Computed values

ordered InAs$_{0.25}$P$_{0.75}$ (P$\bar{4}$3m), Fe in an interstitial position (Fe$_\text{i}$), ordered alloy by DFT-HSE06 → shortest Fe–P separation, defect charge +2 2.44 Å, shortest Fe–P separation, defect charge +1 2.46 Å